DFT results

Q: What does r2SCAN give for Ru2 Si2 Tc1 (space group I4mm)?
A: The magnetic moment is 0.00 Bohr magnetons per atom.

Task: estimate the r2SCAN+rVV10 result for As1 Cr1 S1 (space group Pmn2$_1$).
Answer: magnetic moment 1.00 Bohr magnetons per atom

Q: What does r2SCAN give for Mo1 O5 Tl4 (space group I4)?
A: The magnetic moment is 0.00 Bohr magnetons per atom.

Q: What does rev-vdW-DF2 give for Cl1 F7 Hf2 (space group Pm)?
A: The magnetic moment is 0.00 Bohr magnetons per atom.

Task: estimate the PBE result for Bi2 O4 Pb1 (space group R-3m).
Answer: magnetic moment 0.00 Bohr magnetons per atom

Q: What does r2SCAN+rVV10 give for K2 O7 Ti3 (space group P2$_1$/m)?
A: The magnetic moment is 0.00 Bohr magnetons per atom.

Task: estimate the r2SCAN+rVV10 result for Al2 Cs1 Pt2 (space group I4/mmm).
Answer: magnetic moment 0.00 Bohr magnetons per atom

Task: estimate the r2SCAN result for Be1 Li1 Ni1 Si1 (space group F-43m).
Answer: magnetic moment 0.00 Bohr magnetons per atom

Q: What does r2SCAN+rVV10 give for Pb7 Se2 Ta1 (space group P3m1)?
A: The magnetic moment is 0.00 Bohr magnetons per atom.

Q: What does r2SCAN give for As1 Na1 P2 Se6 (space group R3)?
A: The magnetic moment is 0.00 Bohr magnetons per atom.

Q: What does r2SCAN give for H4 Ir1 Ra2 (space group P4$_2$/mnm)?
A: The magnetic moment is 0.14 Bohr magnetons per atom.

Q: What does HSE06 give for ordered Mg$_{0.5}$Zn$_{0.5}$O (space group P4/mmm)?
A: The magnetic moment is 0.00 Bohr magnetons per atom.